Calculated properties

compound & space group & method & remark & net spin moment [μB/atom] \\
\hline
ScTiC2 & R-3m & GGA-PBEsol & - & 0.0 \\
AcB$_6$ & Pm$\bar{3}$m, cubic & r2SCAN meta-GGA & - & 0.0 \\
Ti4InAlC2 & P-6m2 & r2SCAN meta-GGA & - & 0.0 \\
AlK$_2$Te$_4$Tl & I$\bar{4}$2m, tetragonal & GGA-PBEsol & - & 0.0 \\
BaSe$_5$Si$_2$ & Fd$\bar{3}$m, cubic & r²SCAN+rVV10 & - & 0.0 \\
Be2GeO4 & P21/c & HSE06 hybrid DFT & - & 0.0 \\
Al$_2$Ga$_3$P$_3$S$_3$ & Pmm2, orthorhombic & r2SCAN meta-GGA & - & 0.0 \\
Be2Br3F & P-31m & GGA-PBEsol & - & 0.0 \\
ordered Cs$_{0.5}$Na$_{0.5}$AcO$_2$ & P$\bar{6}$m2, hexagonal & r2SCAN meta-GGA & - & 0.0 \\
BiF$_6$Na & R$\bar{3}$, rhombohedral & r2SCAN meta-GGA & - & 0.0 \\
Zn2SnGeAs4 & I-4 & r2SCAN meta-GGA & - & 0.0 \\
ICl2F & P6122 & rev-vdW-DF2 & - & 0.0 \\
HgZnPO4 & P-1 & r2SCAN meta-GGA & - & 0.0 \\
TbTl$_9$ & Cmmm, orthorhombic & r2SCAN meta-GGA & 4f moments left out & 0.0 \\
orthorhombic GaLaO$_3$ & Pnma, orthorhombic & r2SCAN meta-GGA & - & 0.0 \\
CuFe$_2$Ge & F$\bar{4}$3m, cubic & r2SCAN meta-GGA & - & 0.0 \\